rev-vdW-DF2 predicts that the decomposition of SiF<sub>2</sub>N(CH<sub>3</sub>)<sub>2</sub>* into SiFN(CH<sub>3</sub>)<sub>2</sub>* and F* over Ni/Si-terminated NiSi(010) (lattice constants ordered b < a < c) (remark: not checked against measurements) has a ΔE<sub>rxn</sub> (species adsorbed separately) of -0.45 eV.
transition-state theory with Eckart tunneling on ωB97M-V//ωB97X-D3(BJ) gives the ligand redistribution WO(CH<sub>3</sub>)<sub>2</sub>F<sub>2</sub>(g) + Al(CH<sub>3</sub>)<sub>3</sub>(g) → WO(CH<sub>3</sub>)<sub>3</sub>F(g) + Al(CH<sub>3</sub>)<sub>2</sub>F(g) (remark: not checked against measurements; in ωB97M-V at 300 °C it's limited by collisions, so only an upper bound; overstated, as the saddle lies below the reactants) a common logarithm of the limiting high-pressure reaction probability per collision at 100 °C of 0.0, a common logarithm of the limiting high-pressure reaction probability per collision at 200 °C of 0.0, a common logarithm of the limiting high-pressure reaction probability per collision at 300 °C of -0.2 and a common logarithm of the limiting high-pressure reaction probability per collision at 400 °C of -0.7.
DD-PBE0 on HSE06 geometries gives the S<sub>O</sub>-In<sub>Ga</sub> complex in β-Ga<sub>2</sub>O<sub>3</sub> (charge +1, spin 1/2, on the O site with 3 Ga at a mean 1.91 Å and the Ga site with 6 O at a mean 2.00 Å, about C1 symmetry, nucleus: O with 3 Ga at 1.88 to 2.06 Å and 1 In at 2.18 Å, 3.05 Å from the atom with the most spin) (remark: this charge is never the stable one) an a<sub>iso</sub>(¹⁷O) of -11.6 MHz, an electron–nuclear dipolar coupling constant T for ¹⁷O (A∥ = A<sub>iso</sub> + 2T) of -4.28 MHz, a ¹⁷O quadrupolar coupling constant C<sub>Q</sub> of -2.14 MHz and a local spin population from Voronoi analysis of 0.024 electrons.
ωB97M-V/SMD//B3LYP-D4 gives the cleavage of the Si-N bond in Si(NH<sub>2</sub>)<sub>2</sub>(OH)-NH<sub>2</sub> (Si3N4 cluster model) by aqueous HF in the presence of H<sub>3</sub>PO<sub>4</sub> (associative mechanism, 3 additional explicit waters, preformed etchant complex at 1 mol/L) (remark: this method missed its lab check; ωB97M-V's Si-N barriers are far below those from measured etch rates) a Gibbs energy of activation at 25 °C taken as the largest increase from the reactants or any preceding minimum on or off the reaction path of 43.0 kJ mol⁻¹ and a log10 of the pseudo-first-order Eyring rate constant per bond in s⁻¹ at 25 °C and 1 mol/L preassociated etchant of 5.3.
hybrid DFT (HSE06) predicts that an As dangling bond (backed by two Ga and one As) near the interface of Al2O3 on As-terminated GaAs(001) (1.2 Å into the GaAs from interface 1, the upper As-terminated (001) face of GaAs against Al2O3, total charge 0, reaction: among the atoms of As• + HCl, a step that breaks Cl-H and forms As-H) (remark: one path at one site in one model; a more direct path may be much lower; not checked against measurements) has an energy of the transition state relative to the neutral passivated site alone and a free H atom of -1.12 eV.
hybrid DFT (HSE06) predicts that Ga interstitial near the interface of noncrystalline SiO<sub>2</sub> on noncrystalline InGaZnO<sub>4</sub> (model 2) (site in a-SiO<sub>2</sub> at 2.3 Å from interface no. 2, coordinated by 4 O in the +3 state and by 1 O in the +1 state) (remark: one site in one model; shallow levels aren't counted; its depth differs with its charge) has a lowest-formation-energy charge state with the Fermi level at the valence band edge of amorphous InGaZnO<sub>4</sub> of 3 e and a stable charge state at the CBM of amorphous InGaZnO<sub>4</sub> of 1 e.
HISS gives an O vacancy near the interface between amorphous Al<sub>2</sub>O<sub>3</sub> and bixbyite In<sub>2</sub>O<sub>3</sub>(001), Al<sub>2</sub>O<sub>3</sub> on top (3.0 Å into the amorphous Al2O3 from interface 1, at a site bonded to 3 Al, Fermi level at the VBM of bixbyite In2O3, against O2 molecules) (remark: one site in one model; not converged with the cell's size; a lower structure may be missing; not checked against measurements) an E<sub>form</sub>(q = +2) of -2.87 eV.
HSE06 ΔSCF on r²SCAN+rVV10 geometries gives a surface O atom (bonded to H, and to Zn of the adsorbate; 0.7 Å below the adsorbate-free surface's top heavy atom) beside reacted ZnEt2 (split into C2H6OZn (with OH from the slab, on O) and C2H5 (on Ge)) on Ge(100)-(2×1), with one OH and one H on each dimer, and every OH on the same side of the row (coverage 0.78 per nm²) (remark: its lab check passed, but had no case like this; other products may be lower) a binding energy E<sub>b</sub> of the oxygen 1s level with respect to the vacuum level of the surface without adsorbates (calibrated to one measured line) of 535.15 eV.
r²SCAN on HSE06 geometries gives the point defect Ta<sub>Hf</sub> in ferroelectric orthorhombic HfO<sub>2</sub> (charge -2, spin 1/2, about C1 symmetry, nucleus: Hf with 7 O at 2.07 to 2.21 Å, 3.51 Å from the atom with the most spin) (remark: hardly checked against measurements for such a metal; this charge is never the stable one; the electron may be partly the host's own; the isotropic part lacks core polarization) an isotropic hyperfine coupling constant of ¹⁷⁷Hf of 6.70 MHz and a ¹⁷⁷Hf dipolar HFC A<sub>dip</sub> (A∥ = A<sub>iso</sub> + 2A_dip) of -0.28 MHz.
PBEsol on r²SCAN+rVV10 geometries gives Be-substituted rocksalt SrO (1 Be_Sr per 16-f.u. cell) (stress-free R3m crystal, a ≤ b ≤ c along the pseudocubic cell edges) (remark: not checked against measurements) an average a-axis dynamical effective charge of oxygen of -2.38 e, a mean Born charge of oxygen in the b direction of -2.38 e and a mean O Born charge Z* parallel to the c axis of -2.38 e.
rev-vdW-DF2 predicts that the band of the rock of CH3 bonded to Si (the highest in wavenumber of 3 such; 3 modes per cell) at the reacting site before the step O-SiMe3* + SiH2(NEt2)2 → O-SiH2(NEt2)* + SiMe3(NEt2) (earlier: SiMe3(NMe2) binds at O-H and loses NMe2 as HNMe2) on α-cristobalite SiO2(101) with 4.9 single silanols per nm² (1.6 nm² cell) (remark: not checked against measurements) has an out-of-plane IR intensity per cell of 35 km/mol.
r²SCAN molecular dynamics gives one impact of a neutral 35 eV Ar atom on freestanding 1L h-BN (incident along the normal, aimed at a point 0.1 Å from the highest B atom, on a line that passes 0.10 Å from B at the top and 1.38 Å from N at the top, slab at 0 K) (remark: one trajectory, not a mean) a total kinetic energy of the atoms remaining at the end of the 275 fs trajectory of 15.54 eV, a rise in the system's potential energy when the run ends at 275 fs of 10.91 eV and a time-integrated power lost through damping to the surrounding solid at the end of the 275 fs trajectory of 7.46 eV.
LAK on r²SCAN geometries predicts that tin-doped InAs (F-43m) with a dopant concentration of 5.6×10²⁰ atoms/cm³ (3.12% of the arsenic replaced) (periodic doping, neutral charge state, lattice vectors held at pristine r2SCAN+rVV10 values, SOC off) (remark: not checked against measurements) has an energy shift upon doping of the lowest component of the split valence band maximum of -0.412 eV, a spectral weight of the lowest sublevel of the split valence band edge of 23 %, a doping-induced shift of the second-lowest sublevel of the split valence band edge of 0.224 eV and a spectral weight (SW) of the second lowest of the levels split from the top of the valence band of 76 %.
r²SCAN on r²SCAN+rVV10 geometries gives a Hf atom (bonded to 4 N, and to 2 Al of the surface) of intact adsorbed Hf(NEtMe)4 on bare Al(111) (coverage 0.69 per nm²) a Bader charge on Hf in the ground state of 2.17 e, a Q<sub>Bader</sub> of Hf (final state, incl. core-hole charge) of 1.79 e and a change in adsorbate Bader electron population from the ground state to the core-hole state (overestimates electron transfer) of 1.10.
DFT (r2SCAN) gives a freestanding [10-10]-oriented nanowire, 1.03 nm in diameter, of Pt<sub>2</sub>Al<sub>3</sub> in P-3m1, #164 (38 atoms/cell, cell formula Al<sub>22</sub>Pt<sub>16</sub>, 300 K, I ∥ wire axis) (remark: not checked against measurements) a ballistic Landauer conductance of 4.41 G₀, a Sharvin conductance per unit area of 0.412 ×10¹⁵ S/m², a ballistic conductance per unit area relative to bulk of 0.853 and a conductivity normalised by its bulk value at the same constant τ of 0.426.
r²SCAN ΔSCF on r²SCAN+rVV10 geometries predicts that a C atom (bonded to 2 H, N and C) of intact adsorbed BuNH2 on bare Co(0001) (coverage 1.19 per nm²) (remark: its lab check passed, but had no case like this; the hole is probably overscreened in this small cell) has a C 1s core-level binding energy relative to E<sub>F</sub> (calibrated against one experimental peak) of 285.92 eV.
LAK on r²SCAN geometries predicts that a Ga atom (with a share of the trapped electrons; neighbours O at 1.84, 1.91 and 2.28 Å; nearest metal Zn at 2.36 Å; 3.2 Å from the defect) at interstitial H (charge -1; as a hydroxyl; nearest metals Ga at 2.4 Å, Zn at 2.5 Å, Zn at 2.6 Å, Zn at 2.6 Å and Ga at 2.7 Å) in amorphous Ga-Zn-O with Ga:Zn = 2:1 (remark: such values missed their lab check; a learned potential made the glass; metals trap two of the electrons; includes a lasting rearrangement of the glass) has a nuclear quadrupole coupling constant C_Q of ⁷¹Ga of 43.6 MHz and an asymmetry parameter of the nuclear quadrupole interaction of 0.86.
TASK on r²SCAN geometries predicts that MgZnO<sub>2</sub>, Pmc2₁ phase, with 12.5% of Mg replaced by Nb (2.6 × 10^21 cm^-3) (non-SOC calculation, ordered alloy host at its undoped r2SCAN lattice constants, periodic neutral impurity array) (remark: the same calculation in HSE06 missed its lab check) has a Fermi energy E<sub>F</sub> above the valence-band maximum (VBM) of 5.126 eV, a shift of the absorption edge to higher energy of 1.361 eV, an electron optical effective mass of 0.613 m₀ and a ħω_p of 2.44 eV.
rev-vdW-DF2 gives Al(CH<sub>3</sub>)<sub>2</sub>Cl* dissociation to Al(CH<sub>3</sub>)Cl* and CH<sub>3</sub>* on Al–Ir-terminated IrAl(110) with an adlayer of 3.9 Al atoms nm⁻² (A = 1.02 nm²) (remark: this method missed its lab check on clean surfaces' barriers; it may split as it lands; the saddle is mainly another motion than the bond's breaking; further bonds break past the saddle) an intrinsic activation energy of the surface step, from the adsorbed reactant of 0.58 eV.
PBEsol on HSE06 geometries predicts that the Sc<sub>Ga</sub>-Mn<sub>Ga</sub> complex in GaN (charge -1, spin 5/2, about Cs symmetry, nucleus: Mn with 4 N at 2.06 to 2.08 Å, part of the defect and with the most spin) (remark: transition-metal guests' couplings missed their lab check; the orbital term is left out, and may be large) has an isotropic part of the manganese-55 hyperfine interaction of -85.2 MHz and a ⁵⁵Mn anisotropic hyperfine coupling b (A∥ = a + 2b) of -0.64 MHz.
a mean-field microkinetic model on optB88-vdW//rev-vdW-DF2 (worse than guessing on published processes) predicts that the thermal ALD cycle Mo(C<sub>6</sub>H<sub>6</sub>)(CO)<sub>3</sub> / purge / (CH<sub>3</sub>)<sub>3</sub>CNH<sub>2</sub> / purge for Mo on Mo(110) (doses: 10 Pa for 2 s then 100 Pa for 10 s, with 5 s purges) (remark: this model missed its lab check; the model has no sink for the precursor's carbon, so any that stays limits growth; no growth of Mo, with solid C favoured; that may be false, as this functional puts deposition too far uphill; the precursor alone deposits more if its residues can form a compound; not yet steady) has a net Mo gain per ALD cycle at a substrate temperature of 300 °C of 0.12 atoms/nm².
DFT (r2SCAN) gives Al on Ge's site next to interstitial H in α-quartz GeO2 in P3121 (charge 0, C1 symmetry, local vibrational mode: the 4th highest of 6, in a phonon gap) a fraction of the mode's kinetic energy on a nearby Ge atom (smaller contribution of 2 such atoms) of 0.02.
PBEsol on HSE06 geometries predicts that a Ge dangling bond (backed by three Ge) (charge -1; 1.3 Å into the Ge from the interface; nearest its centre are Ge at 0.0 Å, Ge at 2.5 Å and Ge at 2.5 Å) in a stack of GeO<sub>2</sub>/Ge(001) (remark: atoms' shifts narrowly missed their lab check; one small model of the interface) has a defect-induced Ge 2p core-level binding energy shift (initial-state approximation, mean of 2 atoms at 3.7 Å from the defect centre) of -0.27 eV, an initial-state shift in the 1s binding energy of one oxygen atom caused by the defect centered 3.8 Å away of -0.43 eV, an initial-state contribution to the defect-induced Ge 2p binding-energy shift ΔE<sub>B</sub>, averaged over 2 atoms 3.9 Å from the defect center (algebraically lower of 2 distinct shifts at that distance) of -0.28 eV, a change in Ge 2p binding energy on introducing the defect (initial-state model, 2-atom average for the higher-valued of 2 kinds of site 3.9 Å from the defect centre) of -0.17 eV, an initial-state shift in the 2p binding energy of one germanium atom caused by the defect centered 4.0 Å away of -0.19 eV and an initial-state shift in the 1s binding energy of one oxygen atom caused by the defect centered 4.1 Å away of -0.22 eV.
DFT (r2SCAN) predicts that F on O's site next to Si on Hf's site in HfSiO4 in I41/amd (charge 0, C1 symmetry, atom: the defect's F, with 1 Si and 1 Hf as neighbours) has a ∠Si–F–Hf of 100 degrees.